Calculations on Zr6MoSb2 (space group P-62m) with r²SCAN yield a reflectance (450 nm) of 48 %, a reflectance (550 nm) of 53 %, a reflectance (633 nm) of 54 % and a reflectance (650 nm) of 55 %.
Calculations on Y2GaAlGe (space group Pmmn) with r²SCAN yield a reflectance (450 nm) of 41 %, a reflectance (550 nm) of 49 %, a reflectance (633 nm) of 52 % and a reflectance (650 nm) of 52 %.
With r2SCAN+U, we obtain for perovskite CaFeO3 (space group Pnma) a reflectance (450 nm) of 32 %, a reflectance (550 nm) of 26 %, a reflectance (633 nm) of 23 % and a reflectance (650 nm) of 23 %.
With r²SCAN, we obtain for La2Mg4NiRu (space group Amm2) a reflectance (450 nm) of 57 %, a reflectance (550 nm) of 56 %, a reflectance (633 nm) of 57 % and a reflectance (650 nm) of 57 %.
With r²SCAN, we obtain for Hf2TiZnN (space group P4/mmm) a reflectance (450 nm) of 51 %, a reflectance (550 nm) of 48 %, a reflectance (633 nm) of 50 % and a reflectance (650 nm) of 50 %.
With r²SCAN, we obtain for CaLaNi2Ga4 (space group Amm2) a reflectance (450 nm) of 50 %, a reflectance (550 nm) of 48 %, a reflectance (633 nm) of 51 % and a reflectance (650 nm) of 53 %.
With r²SCAN, we obtain for Ta2AlC (space group R3m) a reflectance (450 nm) of 46 %, a reflectance (550 nm) of 45 %, a reflectance (633 nm) of 49 % and a reflectance (650 nm) of 48 %.
Calculations on Ba3PtAu (space group C2/m) with r²SCAN yield a reflectance (450 nm) of 27 %, a reflectance (550 nm) of 38 %, a reflectance (633 nm) of 43 % and a reflectance (650 nm) of 45 %.